| Compound | Symmetry | Functional | Result | observed |
|---|---|---|---|---|
| PdPtCu2 intermetallic | R3m | r2SCAN | theoretical band gap in the presence of spin-orbit coupling 0.00 eV | - |
| Ca2NiCoN2 (calcium nickel cobalt nitride) | P4_2/mnm | r2SCAN | ρλ along the worst axis 601 ×10⁻¹⁶ Ω m²; transport spin polarisation 100 % | - |
| ordered Zr3In0.5Ga0.5 | P4/mmm | r2SCAN | average volume of zirconium atoms by Bader partitioning 19.6 Å^3; average volume of indium atoms by Bader partitioning 28.4 Å^3; average volume of gallium atoms by Bader partitioning 25.0 Å^3 | - |
| Rb3CuBr5 (rubidium copper bromide) | Ibam | r2SCAN+rVV10 | electron effective mass along the a axis 9.2 m₀; electron mass parallel to the c-axis 13 m₀ | - |
| Ca2Si3 (calcium silicide) | Cmcm | r2SCAN | mean Bader effective charge QB of Ca 1.33 e; mean Bader effective charge QB of Si -0.89 e | - |
| AgCu2GeSe4 | I-42m | r2SCAN | compression modulus 66 GPa | - |
| magnesium sulfide | P6_3mc | r2SCAN shifted to the HSE06 gap | long-wavelength refractive index 1.97; high-frequency relative permittivity 3.87; n at 589 nm 2.02; static electronic birefringence 0.007; birefringence at a wavelength of 589 nm 0.008; Abbe no. 25 | MgS (halite type, Fm-3m): refractive index = 2.272 (at 589 nm); MgS (rock-salt, Fm-3m): electronic permittivity = 5.11 |
| Ti4VSiSb2 | I4/mcm | r2SCAN | formation energy from the elements -0.65 eV/atom | - |